## Ag (space group Fm-3m)
SevenNet-0 (machine-learned potential) results
energy relative to the hcp structure: -0.18 meV/atom